{"formula": "monoclinic HfO2", "case": "Sr_{Hf}–Zr_{Hf} complex", "xc": "PBE0", "remark": "the host may rearrange around Sr_Hf(0)", "complex binding energy (positive = bound) for Sr_{Hf}^0 + Zr_{Hf}^0 -> (Sr_{Hf}–Zr_{Hf})^0 [eV]": -0.46}
{"formula": "monoclinic ZrO2", "sg": "P21/c", "case": "vacancy of O next to a vacancy of Zr", "xc": "r2SCAN", "remark": "v_Zr can rearrange into a lower defect", "complex binding energy (positive = bound) for v_{O}^2+ + v_{Zr}^4- -> (v_{O}–v_{Zr})^2- [eV]": 3.04, "complex binding energy (positive = bound) for v_{O}^+ + v_{Zr}^4- -> (v_{O}–v_{Zr})^3- [eV]": 1.77}